HfO2(−111) (baddeleyite structure) covered by In(101) was studied in r2SCAN+rVV10, where its spacing equals 2.26 Å.